ZnMoO2 [C2/m], carriers: both
functional: hybrid DFT (HSE06)
remark: without spin-orbit coupling
minimum vertical separation between the two highest valence bands near the VBM (HSE06): 0.05 eV
heavier-carrier mean m* from HSE06: 1.372 m_e